[PBEsol on rescaled r2SCAN geometries] Ta (Im-3m, cubic), suspended (111)-oriented film, 1.81 nm in thickness,, 19 monolayers (remark: this method missed its lab check on elements' work functions): work function = 3.88 eV
[r2SCAN+rVV10] pseudomorphic Pd on Ag(110), 3 monolayers: work function = 4.82 eV, shortest distance from the first layer to substrate Ag = 2.77 Å, Bader charge per atom of the first layer = -0.08 e, magnitude of the top layer's Hirshfeld spin moment per atom = 0.38 μB, top layer's d-band centre relative to the Fermi level = -1.65 eV